Task: estimate the r2SCAN+D3(BJ) result for rhombohedral tin zinc selenide SnZnSe2 (R3m).
Answer: unit cell dimension a 3.968 Å, cell parameter along the c axis 23.91 Å, mass density 5.228 g/cm³, mean nearest-neighbour distance 2.545 Å, min. Zn–1NN distance 2.376 Å and maximum first-shell bond length around zinc 2.376 Å

Task: estimate the r2SCAN result for tetragonal W2RuPt intermetallic (P4/mmm).
Answer: unit cell dimension a 3.899 Å, cell parameter along the c axis 3.930 Å, mass density 18.45 g/cm³ and mean nearest-neighbour distance 2.757 Å

Task: estimate the r2SCAN result for GaAl3N3As (Cm) (at 4 GPa).
Answer: unit cell dimension a 12.20 Å, lattice parameter b 3.304 Å, cell parameter along the c axis 5.752 Å, mass density 4.289 g/cm³, mean nearest-neighbour distance 1.959 Å and min. N–1NN distance 1.881 Å

Q: What does r2SCAN give for InGa4P2Sb3 (R3m) (at 4 GPa)?
A: The unit cell dimension a is 4.130 Å, the cell parameter along the c axis is 50.67 Å, the mass density is 5.463 g/cm³, the mean nearest-neighbour distance is 2.453 Å, the min. In–1NN distance is 2.524 Å and the maximum first-shell bond length around indium is 2.774 Å.

Task: estimate the HSE06 result for orthorhombic cesium rubidium palladium sulfide CsRbPdS2 (Imm2).
Answer: unit cell dimension a 3.679 Å, lattice parameter b 7.505 Å, cell parameter along the c axis 10.19 Å, mass density 4.591 g/cm³, mean nearest-neighbour distance 2.822 Å and average distance between Rb and its 17 nearest neighbours 3.843 Å

Task: estimate the HSE06 result for rhombohedral cadmium zinc indium oxide CdZn2In2O6 (R3m).
Answer: unit cell dimension a 3.447 Å, cell parameter along the c axis 43.17 Å, mass density 6.378 g/cm³ and mean nearest-neighbour distance 2.043 Å

Q: What does r2SCAN give for Ba2N2F (C2/c) (-2% biaxial strain in the (001) plane)?
A: The unit cell dimension a is 13.63 Å, the lattice parameter b is 4.097 Å, the cell parameter along the c axis is 7.125 Å, the mass density is 5.537 g/cm³, the mean nearest-neighbour distance is 2.070 Å and the min. N–1NN distance is 1.281 Å.

Q: What does r2SCAN+D3(BJ) give for orthorhombic SO2Cl2 (Fdd2) (under 6 GPa)?
A: The unit cell dimension a is 9.188 Å, the lattice parameter b is 12.95 Å, the cell parameter along the c axis is 5.551 Å, the mass density is 2.716 g/cm³, the mean nearest-neighbour distance is 1.644 Å and the min. Cl–1NN distance is 1.981 Å.

Q: What does HSE06 give for monoclinic Cu2Ga2SeTe3 (C2) (-2.4% isotropic strain within the (001) plane)?
A: The unit cell dimension a is 12.85 Å, the lattice parameter b is 5.830 Å, the cell parameter along the c axis is 6.066 Å, the mass density is 5.926 g/cm³, the mean nearest-neighbour distance is 2.483 Å and the min. Te–1NN distance is 2.556 Å.

Q: What does PBEsol give for monoclinic LaYPd2 intermetallic (Pm)?
A: The unit cell dimension a is 3.760 Å, the lattice parameter b is 4.598 Å, the cell parameter along the c axis is 5.641 Å, the mass density is 7.957 g/cm³, the mean nearest-neighbour distance is 2.938 Å and the average distance between Y and its 7 nearest neighbours is 3.004 Å.

Q: What does r2SCAN give for rhombohedral BaPdInGa intermetallic (R3m)?
A: The unit cell dimension a is 4.513 Å, the cell parameter along the c axis is 18.36 Å, the mass density is 6.589 g/cm³ and the mean nearest-neighbour distance is 2.891 Å.

Q: What does r2SCAN give for Sn2GeSi (P-6m2)?
A: The unit cell dimension a is 4.281 Å, the cell parameter along the c axis is 14.09 Å, the mass density is 5.022 g/cm³ and the mean nearest-neighbour distance is 2.567 Å.